First-principles data

DFT (r2SCAN) gives interstitial H near the interface of amorphous SiO2 on β-Ga2O3(010) (1.6 Å into the amorphous SiO2 from interface 2, bonded to 1 O at charge +1, bonded to 1 Ga at charge -1) (remark: one site in one model; shallow levels aren't counted; its depth differs with its charge) a thermodynamically stable charge state with Fermi level at the valence band edge of β-Ga₂O₃ of 1 e and an equilibrium charge state for EF at EC of β-Ga₂O₃ of -1 e.